{"formula": "Ti2Ag", "sg": "I4/mmm", "case": "on the lattice of Zr2Ag", "xc": "DFT (PBEsol)", "mean nearest-neighbour (NN) spacing [Å]": 2.970, "Ti-site bond length averaged over the 12 nearest neighbours [Å]": 3.070}
{"formula": "SrLiSn", "sg": "P63/mmc", "case": "+1.5% biaxial strain in the (0001) plane, other dimensions held", "xc": "DFT (PBEsol)", "mean nearest-neighbour (NN) spacing [Å]": 3.130, "shortest Li–X distance (X in the first shell) [Å]": 2.977, "maximum first-shell bond length around lithium [Å]": 2.977}
{"formula": "SnPt2S2Te3Se", "case": "sheet, +2.4% uniaxial strain along a shortest lattice vector, other dimensions held", "xc": "r2SCAN meta-GGA", "mean nearest-neighbour (NN) spacing [Å]": 2.538, "vertical distance between the top and bottom atoms [Å]": 3.174, "shortest S–X distance (X in the first shell) [Å]": 2.414, "maximum first-shell bond length around sulfur [Å]": 2.598}
{"formula": "LaGaSc2O6", "sg": "R3", "case": "on the lattice of LaGaAl2O6", "xc": "DFT (PBE)", "mean nearest-neighbour (NN) spacing [Å]": 1.976, "Sc-site bond length averaged over the 6 nearest neighbours [Å]": 2.056}
{"formula": "LaTaN2F2", "sg": "Cmc21", "case": "+3.38% shear strain between [001] and [010]", "xc": "DFT (PBE)", "mean nearest-neighbour (NN) spacing [Å]": 2.094, "shortest La–X distance (X in the first shell) [Å]": 2.505, "maximum first-shell bond length around lanthanum [Å]": 2.700}
{"formula": "LaFeNi4", "sg": "P-6m2", "case": "+2.4% biaxial strain in the (11-20) plane, other dimensions held", "xc": "DFT (PBEsol)", "mean nearest-neighbour (NN) spacing [Å]": 2.538, "shortest Fe–X distance (X in the first shell) [Å]": 2.464, "maximum first-shell bond length around iron [Å]": 2.492}
{"formula": "CoNi3Al4", "sg": "P4/mmm", "case": "+1.5% biaxial strain in the (001) plane, other dimensions held", "xc": "DFT (PBEsol)", "mean nearest-neighbour (NN) spacing [Å]": 2.493, "shortest Co–X distance (X in the first shell) [Å]": 2.490, "maximum first-shell bond length around cobalt [Å]": 2.490}
{"formula": "SbBiSe2Te", "case": "2D sheet", "xc": "DFT (PBEsol)", "mean nearest-neighbour (NN) spacing [Å]": 2.920, "vertical distance between the top and bottom atoms [Å]": 7.001, "lattice parameter along the a axis [Å]": 4.138, "Bi-site bond length averaged over the 6 nearest neighbours [Å]": 2.955}
{"formula": "NbMo2CN2", "sg": "P3m1", "case": "+1.5% shear strain between [0001] and [11-20]", "xc": "DFT (PBE)", "mean nearest-neighbour (NN) spacing [Å]": 2.173, "shortest Mo–X distance (X in the first shell) [Å]": 2.153, "maximum first-shell bond length around molybdenum [Å]": 2.227}
{"formula": "PbHgS2", "sg": "P3m1", "case": "on the lattice of PbCdS2", "xc": "r2SCAN meta-GGA", "mean nearest-neighbour (NN) spacing [Å]": 2.621, "Hg-site bond length averaged over the 4 nearest neighbours [Å]": 2.564}
{"formula": "SrPbSn2O6", "sg": "P4/mmm", "xc": "r2SCAN meta-GGA", "remark": "doubtful", "mean nearest-neighbour (NN) spacing [Å]": 2.199, "lattice constant c [Å]": 8.137}
{"formula": "Pb2GeSe3", "sg": "P-3m1", "case": "+1% biaxial strain in the (10-10) plane, other dimensions held", "xc": "DFT (PBEsol)", "mean nearest-neighbour (NN) spacing [Å]": 2.936, "shortest Ge–X distance (X in the first shell) [Å]": 2.837, "maximum first-shell bond length around germanium [Å]": 2.854}
{"formula": "NbSnS4", "case": "2D sheet", "xc": "DFT-LDA", "mean nearest-neighbour (NN) spacing [Å]": 2.466, "vertical distance between the top and bottom atoms [Å]": 2.876, "lattice parameter along the a axis [Å]": 3.458, "cell parameter along the b axis [Å]": 6.359, "Nb-site bond length averaged over the 6 nearest neighbours [Å]": 2.453}
{"formula": "HfMoCO", "sg": "P3m1", "case": "on the lattice of HfMoCN", "xc": "DFT-LDA", "mean nearest-neighbour (NN) spacing [Å]": 2.182, "O-site bond length averaged over the 6 nearest neighbours [Å]": 2.243}
{"formula": "Ni4SiGe3", "sg": "Pm", "case": "+3.6% shear strain between [001] and [010]", "xc": "r2SCAN meta-GGA", "mean nearest-neighbour (NN) spacing [Å]": 2.310, "shortest Ge–X distance (X in the first shell) [Å]": 2.320, "maximum first-shell bond length around germanium [Å]": 2.854}
{"formula": "Cs2CoSe2", "sg": "Ibam", "case": "+1.6% biaxial strain in the (100) plane, other dimensions held", "xc": "DFT (PBEsol)", "remark": "not the ground state", "mean nearest-neighbour (NN) spacing [Å]": 2.875, "shortest Co–X distance (X in the first shell) [Å]": 2.411, "maximum first-shell bond length around cobalt [Å]": 2.411}
{"formula": "CaBaTi2O6", "sg": "P4mm", "case": "on the lattice of CaPbTi2O6", "xc": "DFT (PBEsol)", "mean nearest-neighbour (NN) spacing [Å]": 2.029, "Ba-site bond length averaged over the 8 nearest neighbours [Å]": 2.744}
{"formula": "Hf4P2TeSe3Cl2", "case": "sheet", "xc": "DFT (PBEsol)", "mean nearest-neighbour (NN) spacing [Å]": 2.574, "vertical distance between the top and bottom atoms [Å]": 3.279, "lattice parameter along the a axis [Å]": 7.370, "cell parameter along the b axis [Å]": 12.85, "Te-site bond length averaged over the 3 nearest neighbours [Å]": 2.896}
{"formula": "YF3", "sg": "Pnma", "case": "+4.5% biaxial strain in the (001) plane, other dimensions held", "xc": "DFT (PBE)", "mean nearest-neighbour (NN) spacing [Å]": 2.279, "shortest Y–X distance (X in the first shell) [Å]": 2.215, "maximum first-shell bond length around yttrium [Å]": 2.503}
{"formula": "ScTeCl", "case": "2D sheet, +1% biaxial strain in its plane", "xc": "DFT (PBEsol)", "mean nearest-neighbour (NN) spacing [Å]": 2.717, "vertical distance between the top and bottom atoms [Å]": 3.112, "shortest Te–X distance (X in the first shell) [Å]": 2.801, "maximum first-shell bond length around tellurium [Å]": 2.801}
{"formula": "Sr2HfSnO6", "sg": "I4/m", "case": "on the lattice of Sr2SnRuO6", "xc": "DFT (PBEsol)", "mean nearest-neighbour (NN) spacing [Å]": 2.120, "Hf-site bond length averaged over the 6 nearest neighbours [Å]": 2.035}
{"formula": "ordered Ta0.6Nb0.4C", "sg": "R-3m", "case": "+1% biaxial strain in the (0001) plane, other dimensions held", "xc": "DFT (PBEsol)", "mean nearest-neighbour (NN) spacing [Å]": 2.233, "shortest Nb–X distance (X in the first shell) [Å]": 2.236, "maximum first-shell bond length around niobium [Å]": 2.248}
{"formula": "ordered SrHf0.5Zr0.5O3", "sg": "Pmm2", "case": "on the lattice of Sr2HfTiO6", "xc": "DFT (PBEsol)", "mean nearest-neighbour (NN) spacing [Å]": 2.119, "Zr-site bond length averaged over the 6 nearest neighbours [Å]": 2.015}
{"formula": "Rh2Cu", "sg": "I4/mcm", "case": "+1.5% biaxial strain in the (100) plane, other dimensions held", "xc": "DFT (PBE)", "mean nearest-neighbour (NN) spacing [Å]": 2.472, "shortest Cu–X distance (X in the first shell) [Å]": 2.325, "maximum first-shell bond length around copper [Å]": 2.596}